formula & symmetry & theory & calculated direct band gap [eV] \\
\hline
AuAlSeTe & I212121, No. 24 & DD-r²SCANH & 1.302 \\
PtZnSi4N4 & P42/mcm, No. 132 & r²SCAN+D3(BJ) & 1.714 \\